{"formula": "W(110) (clean surface)", "case": "surface W atom (bonded to H and 10 W, and to N and Zr of the adsorbate; level with the adsorbate-free surface's top heavy atom) beside reacted Zr(NMe2)4 (split into C8H23N4Zr (on W) and H (on W)), surface concentration Γ = 0.88 nm⁻²", "xc": "RPBE ΔSCF on r2SCAN+rVV10 geometries", "remark": "its lab check passed, but had no case like this; other products may be lower", "Fermi-referenced W 4f7/2 XPS binding energy calibrated to a single measured peak [eV]": 31.29, "W 4f7/2 binding energy shift relative to the substrate peak [eV]": -0.10}